At the r²SCAN level, Cu5Te6 [C2/m] shows an interband part of Im ε(ω) at a photon energy of 3 eV of 5.4 and an interband part of Im ε(ω) at a photon energy of 5 eV of 5.9.
According to r²SCAN + SOC, C6H5O3N [P21/m] has a spin splitting of the valence band of 0.00 meV, a linear spin-splitting coefficient for holes of 0.00 eV Å, a spin splitting of the conduction band of 0.00 meV and a spin-splitting coefficient α for conduction electrons of 0.00 eV Å.